r2SCAN gives Co3Fe14Y2 (R-3m) a K0 of 147 GPa.
r2SCAN+U predicts that V2NaO4 (Pnma) has a theoretical smallest direct gap of 0.54 eV.
r2SCAN gives lithium tantalate (Pnma) a K0 of 88 GPa. In the lab, LiTaO3 (R3c) shows a bulk modulus of 124.6 GPa (single crystal, 298 K, constant E, Reuss value from measured single-crystal elastic constants).
r2SCAN+rVV10 gives Mg3LaN3 (P6_3/mmc) a formation energy of -1.1 eV/atom.
r2SCAN predicts that Ba3Ni2O6 (I4/mmm) (remark: the magnetic order is undecided) has a largest local moment of 0.92 μ_B, a spontaneous magnetization of 0.00 T, a modulus of the electron spin polarization P(EF) of 0.00 % and an energy change from FM to the most stable non-FM ordering of -3 meV per magnetic atom.
r2SCAN+rVV10 predicts that AlCa3Sb3 (Pnma) has a magnetization M of 0.0 μB per atom.
r2SCAN gives Sr2LaO3 (P4/nmm) an average volume per atom of 17 Å³ per atom.
r2SCAN+U gives Fe2TiO5 (C2/c) a largest local moment of 3.84 μ_B, a spontaneous magnetization of 0.00 T and an energy change from FM to the most stable non-FM ordering of -151 meV per magnetic atom.
r2SCAN+rVV10 gives Yb2La2Te5 (C2/m) a D_calc of 6.49 g/cm3, a decomposition energy (negative if stable) of 52 meV atom⁻¹, an E_coh per atom of 4.64 eV/atom and an electronic density of states at the Fermi level N(EF) of 0.44 per eV per atom.
PBEsol predicts that BeCuCo (P4/mmm) has a shear modulus of 86 GPa and an elastic modulus (E) of 225 GPa.
r2SCAN+rVV10 gives Li2AgAs (Cmcm) a magnetization M of 0.0 μB per atom.
r2SCAN predicts that calcite-type barium carbonate has a shear modulus of 11 GPa and an elastic modulus (E) of 31 GPa.
r2SCAN gives Fe4W3Ti (Im-3m) a shear modulus of 77 GPa and an elastic modulus (E) of 201 GPa.
r2SCAN+rVV10 gives V5La2Sb3 (P-3m1) a formation energy of -0.5 eV/atom.
r2SCAN predicts that IrAlSr2S5 (P2_1/c) has a formation energy of -1.5 eV/atom.
a learned potential, on a structure that the potential relaxed and DFT didn't predicts that Y2TaS5 (Pnma) has a volume after relaxation with a machine-learning interatomic potential instead of DFT of 23.86 Å³ per atom, an energy of formation ΔEf from a machine-learned interatomic potential at the geometry optimized with that potential rather than DFT of -1.710 eV/atom and an energy relative to competing phases from a machine-learning potential, on a geometry optimized with the potential but not with DFT of 258 meV atom⁻¹.
r2SCAN+rVV10 predicts that AgInO5As (P-1) has a formation energy of -1.2 eV/atom.
r2SCAN predicts that TaCrC (P4/nmm) has a formation energy of -0.4 eV/atom.
r2SCAN gives magnesium selenide (Fm-3m) a K0 of 27 GPa.
r2SCAN+rVV10 predicts that SnSb2Se3S (Pnma) has a formation energy of -0.3 eV/atom.
r2SCAN+rVV10 predicts that AgSc2O6P (P2_12_12_1) has an average volume per atom of 12 Å³ per atom.
r2SCAN gives Al4MnN5 (I-4) (remark: the magnetic order is undecided) a magnetization M of 0.4 μB per atom.
r2SCAN predicts that AlMnPt2 (I4/mmm) has a formation energy of -0.9 eV/atom.
r2SCAN predicts that HgAs2S4 (P1) has a magnetization M of 0.0 μB per atom.